First-principles data

According to r²SCAN, Cd<sub>3</sub>Te<sub>2</sub>S (P3m1) has a r2SCAN-BTE phonon thermal conductivity at 300 K, maximised over all directions of 3.59 W/m-K, an isotropic average of the lattice thermal conductivity tensor at 300 K without isotopic disorder (phonon Boltzmann equation, r2SCAN meta-GGA) of 3.59 W/m-K, a proportion of heat-carrying phonon scattering due to four-phonon interactions in an r2SCAN BTE calculation at 300 K of 27.3 %, a phonon MFP at 50% of cumulative κ<sub>L</sub> at 300 K from the Boltzmann transport equation with r2SCAN of 110.1 nm, a r2SCAN-BTE κ<sub>l</sub> ∥ a at 300 K of 3.59 W/m-K and a BTE-calculated b-direction phonon thermal conductivity κ<sub>ph</sub> at 300 K in r2SCAN of 3.59 W/m-K.
According to r²SCAN+rVV10, Al2GeS (I-42d) has a r2SCAN-BTE phonon thermal conductivity at 300 K, maximised over all directions of 17.98 W/m-K.
At the r²SCAN level, Li<sub>2</sub>CaSiO<sub>4</sub> (I-42m) shows a r2SCAN-BTE phonon thermal conductivity at 300 K, maximised over all directions of 8.98 W/m-K.
According to r²SCAN+rVV10, Cu<sub>4</sub>TiTe<sub>4</sub> (copper titanium telluride) (P-43m) (temperature: 300) has a r2SCAN-BTE phonon thermal conductivity at 300 K, maximised over all directions of 5.24 W/m-K, an isotropic average of the lattice thermal conductivity tensor at 300 K without isotopic disorder (phonon Boltzmann equation, r2SCAN meta-GGA) of 5.30 W/m-K, a 4ph share of heat-carrying phonon scattering at T = 300 K in vdW-corrected r2SCAN of 12.9 %, a phonon MFP at 50% of cumulative κ<sub>L</sub> at 300 K from the Boltzmann transport equation with r2SCAN of 123.9 nm, a r2SCAN-BTE κ<sub>l</sub> ∥ a at 300 K of 5.24 W/m-K and a BTE-calculated b-direction phonon thermal conductivity κ<sub>ph</sub> at 300 K in r2SCAN of 5.24 W/m-K.
At the r²SCAN level, CuAlTeS (I212121) shows a r2SCAN-BTE phonon thermal conductivity at 300 K, maximised over all directions of 4.01 W/m-K.
At the r²SCAN level, InAl(BO<sub>3</sub>)<sub>2</sub> (R-3) shows a r2SCAN-BTE phonon thermal conductivity at 300 K, maximised over all directions of 20.17 W/m-K.
At the r²SCAN+rVV10 level, Ag2HgSnTe3S (Cm) shows a r2SCAN-BTE phonon thermal conductivity at 300 K, maximised over all directions of 0.41 W/m-K.
At the r²SCAN level, TiTc<sub>2</sub>Sb (titanium technetium antimonide) (Fm-3m) (temperature: 300) (remark: without scattering by electrons; metallic, and in good metals electrons carry most of the heat; the lattice part leaves out scattering by electrons, so may be too high) shows a r2SCAN-BTE phonon thermal conductivity at 300 K, maximised over all directions of 24.33 W/m-K, an isotropic average of the lattice thermal conductivity tensor at 300 K without isotopic disorder (phonon Boltzmann equation, r2SCAN meta-GGA) of 25.01 W/m-K, a r2SCAN-BTE κ<sub>l</sub> ∥ a at 300 K of 24.33 W/m-K, a BTE-calculated b-direction phonon thermal conductivity κ<sub>ph</sub> at 300 K in r2SCAN of 24.33 W/m-K and a lattice thermal conductivity κ<sub>L</sub> in the c direction at 300 K from the phonon BTE with the r2SCAN functional of 24.33 W/m-K.